First-principles data

MgNi₄P₂(11-20) slab (R-3m), d_slab = 7.5 Å | HSE06 hybrid DFT | calculated energy gap: 0.00 eV